Simulation summary

formula, case, functional, remark, density of electronic states g(E) within roughly 0.2 eV on either side of the Fermi level [states/eV per atom]
face-centered cubic gold, "(111) face, 9.3 Å thick layer", rSCAN, -, 0.286
NiZn, "(110)-oriented slab, ~12 Å thick, outermost Zn replaced by Mn", LDA, doubtful, 0.547